rev-vdW-DF2 gives Al₃B₃N₅P [P3m1] a lattice constant a of 2.981 Å, a lattice constant c of 20.68 Å, a density of 2.236 g/cm³ and a mean distance to the nearest neighbour of 1.723 Å.
DFT-PBE predicts that RbSbF6 [R-3] (on the lattice of CsSbF6) has a lowest optical phonon at the zone centre (negative if imaginary) of 25.34 cm⁻¹.
DFT-PBEsol predicts that ilmenite NaSbO3 [R-3] (remark: doubtful: it includes the strain energy of another functional's geometry) has a formation energy of -1.72 eV per atom.
DFT-PBE gives MnAl₄Sn [C222₁] a formation energy of 0.10 eV per atom.
DFT-PBEsol gives an ultrathin sheet of WSeTe (in-plane uniaxial ε = +1%, ⊥ shortest lattice translation) an ionization potential of 4.88 eV.
DFT-PBE gives Li2CaMn3O8 [R-3m] a formation energy of -2.04 eV per atom.
DFT-PBEsol gives BaAg₂TiSe₄ [I222] a longest distance from Se to its first shell of neighbours of 2.532 Å.
rSCAN gives ordered Ba₀.₅Ca₀.₅TiO₃ [Amm2] a mean electron effective mass of 0.72 electron masses.
MACE-MPA-0 (machine-learned potential) gives V3TaNb2C6 [P-6] (+1.2% shear strain between [11-20] and [1-100]) an energy relative to the unstrained cell of 0.242 meV/atom and a shear stress of 0.555 GPa.
DFT-PBEsol predicts that Ta₂MoC₃ [C2/m] (under uniaxial strain of +0.75% in the [001] direction) has a volume of 10.8 Å³ per atom.
LAK predicts that Tl₂CsScF₆ [I4/m] has a mean electron effective mass of 0.53 electron masses.
DFT-PBEsol gives CeS [Fm-3m] a Poisson's ratio (Hill average) of 0.268, a longitudinal speed of sound in a polycrystal of 5.164 km/s, a transverse speed of sound in a polycrystal of 2.909 km/s and an elastic Debye temperature of 344.3 K.
PBE+D3(BJ) predicts that ordered AlSe₀.₅S₀.₅ [R3m] (biaxially strained by -1.2% in the (0001) plane) has a strain normal to the (0001) plane of 0.625 %.
DFT-PBE predicts that Ni3Fe [Pmmn] (remark: doubtful: it includes the strain energy of another functional's geometry) has an energy relative to the P2/m structure of -42.31 meV/atom.
DFT-PBE predicts that Pb₂BiTaO₆ [P4/mmm] (at 3 gigapascals) has a density of states within about 0.2 eV of the Fermi level of 0.189 states/eV per atom.
DFT-HSE06 predicts that ScGaO₃ [P6₃/mmc] (biaxially strained by -2.4% in the (11-20) plane) has a calculated smallest direct gap of 5.070 eV.